Computed values

According to PBEsol, AlGa2N3 in No. 119 has a mh* (harmonic average over directions) of 0.460 m0. At the PBE level, defect chalcopyrite Al2HgTe4 shows a mh* (harmonic average over directions) of 0.256 m0. At the TASK level, InNaSe2 in No. 166 (fixed NaInS2 cell) shows a mh* (harmonic average over directions) of 0.624 m0. At the LDA level, zinc-blende BP in No. 216 (uniaxial [001] strain of +0.8%) shows a mh* (harmonic average over directions) of 0.285 m0, a total energy per atom referenced to zero strain of 0.688 meV per atom and a stress along the uniaxial loading direction (positive for tension) of 2.615 GPa.